We ran r2SCAN on vacancy-compensated Sc-doped Pca2₁ HfO2, Sc on 6.25% of cation sites and vacancies on 1.56% of O sites ((111) film at -1% biaxial strain, one quasi-random Hf30Sc2O63 cell) (remark: not checked against measurements) and found that its lattice constant a is 5.212 Å, its b-axis lattice parameter is 5.008 Å and its lattice constant c is 5.063 Å.
When Mg_Hf in monoclinic HfO2 (net spin 0 μB at charge 0 and 1 μB at charge -1) is calculated with HISS (remark: one charge is never the lowest (negative U); this method missed its lab check), the charge-state transition level (0/−1) referenced to the VBM is 2.10 eV and the charge-state transition level (0/−1) under the CBM is 4.47 eV.
When an O vacancy holding one H in amorphous In-Ga-Zn oxide (In:Ga:Zn = 4:1:1) (mean over sites) is calculated with HSE06 (remark: a learned potential made the glass; not checked against measurements; in r2SCAN it would probably ionise first at some sites), the lowest saddle-point energy relative to the metal-bound H state for a single hop to a hydroxyl, q = +1 is 1.21 eV and the lowest saddle-point energy relative to the initial site for one H hop between metals, q = +1 is 1.59 eV.
When one Kr atom in Si30C10O55H30 model of organosilicate glass (SiCOH) with a methyl-to-silicon ratio of 1:3 (at one cell's bottleneck, centred 1.52 Å from the nearest atom of the undisturbed glass, closest contact Kr to H 2.78 Å) is calculated with r2SCAN+rVV10 (remark: the glass is a bond-switching model), the length of the jump through the saddle point is 5.5 Å, the maximum displacement of any glass atom between the initial and final states of the hop is 0.3 Å, the single-hop migration barrier from the shallower site (coarser settings) is 0.32 eV and the diffusion barrier of that individual hop from its more stable site, with coarser settings is 0.37 eV.
When the band of the bend of OH bonded to Si (3 modes per cell) at the reacting site before the step O-H* + HfCl4 → O-HfCl3* + HCl on OH/H-terminated Si(100)-(2×1) (one of each per dimer, all OH on the same side of the dimer row) (1.2 nm² cell) is calculated with PBEsol (remark: not checked against measurements), the per-cell infrared absorption intensity for light polarized normal to the surface is 83 km/mol.
When an O atom (bonded to 3 In and 1 Zn; 3.96 Å from the defect) at an O vacancy (charge +2; the missing O was bonded to 1 Ga and 3 Zn; nearest metals Ga at 2.1 Å, Zn at 2.2 Å, Zn at 2.3 Å, Zn at 2.7 Å and Zn at 3.2 Å) in amorphous 2:1:2 indium-gallium-zinc oxide is calculated with r2SCAN (remark: such values missed their lab check; a learned potential made the glass; includes a lasting rearrangement of the glass; the sign means little, as η is near 1), the ¹⁷O quadrupole coupling C_Q (eQV_zz/h) is -1.99 MHz and the EFG tensor asymmetry is 0.92.
When Ti on Si's site next to a vacancy of Si in 4H-SiC (P63mc) (4H polytype, charge -3, spin 1/2, on the hexagonal site of Si and the quasi-cubic site of Si, about C1 symmetry, nucleus: C with 3 Si at 1.83 Å, with the most spin) is calculated with PBEsol on HSE06 geometries, the ¹³C isotropic hyperfine parameter a_iso is 89.6 MHz, the b(¹³C) (where A∥ = a + 2b) is 48.2 MHz and the site spin magnetisation (Voronoi-cell integration) is 0.549 electrons.
When the reaction HfCl4 → HfCl3* + Cl* (dissociative adsorption) on anatase-TiO2 (101) surface without adsorbates (1.16 nm² cell) is calculated with rev-vdW-DF2//r2SCAN+rVV10 (remark: r2SCAN+rVV10 missed its lab check on barriers; a higher saddle may lie on the way), the activation energy from the adsorbed state is 0.84 eV, the apparent barrier referenced to separated reactants is -1.25 eV and the reverse reaction barrier is 0.28 eV.
We ran r2SCAN+rVV10 with PBEsol's Born charges and ε∞ on (Zn, F) co-doped anatase TiO2 (1 Zn_Ti + 2 F_O in 8 f.u.) (lowest arrangement found, stress-free, space group P-42m, the ideal anatase cell's axes a ≤ b, single domain at 0 K and fixed strain) (remark: this method missed its lab check) and found that its secant permittivity along b between ±1 MV/cm is 55.6, its ΔP_b from 0 to 1 MV/cm (E ∥ b) is 4.83 μC cm⁻² and its dielectric energy density at an applied field of 1 MV/cm in the b direction is 2.39 J/cm³.
We ran HSE06 on N_O in quartz (SiO2) (P3_221) (charge +1, spin 1, about C1 symmetry, nucleus: Si with 3 O at 1.58 to 1.59 Å and 1 N at 1.81 Å, 1.81 Å from the atom with the most spin) (remark: HSE06, which gave the structure, may spread the hole too far; the isotropic part lacks core polarization) and found that its ²⁹Si A-tensor principal component of least magnitude is 20.6 MHz, its median-magnitude eigenvalue of A(²⁹Si) is 21.7 MHz and its largest-magnitude principal value of the ²⁹Si hyperfine tensor is 22.1 MHz.
When the reaction Mo(NtBu)2(NMe2)2 → Mo(NtBu)(NMe2)2* + NtBu* (Mo(NtBu)2(NMe2)2 = bis(tert-butylimido)bis(dimethylamido)molybdenum) at a full inhibitor layer of acetic acid (bound by AcOH → C2H3O2* + ½ H2; 7.4 per nm²) on pristine W(110) (1.48 nm² cell) is calculated with optB88-vdW//r2SCAN+rVV10 (remark: not checked against measurements; a surface atom is drawn up, over an unknown barrier; from a constrained structure, not a true saddle), the transition-state energy referenced to the reactants at infinite separation is 7.16 eV, the activation barrier from the adsorbed state is 8.06 eV and the increase in TS energy caused by the inhibitor, relative to the uninhibited surface, each at its best site is 11.66 eV.
We ran r2SCAN+rVV10 on the removal of one surface atom as Cu(g) on Cu(111) + 9.1 F/nm² (adsorbed on the bare surface) (0.66 nm² cell) (remark: not checked against measurements; an upper bound) and found that its lowest removal energy found among the sites, with any ligands supplied by the surface is 4.49 eV.